First-principles data

DFT (PBEsol) gives a cubic Ba2OsH6(111) slab (space group No. 225) (4.6 Å film) a surface energy γ of 0.42 J m-2.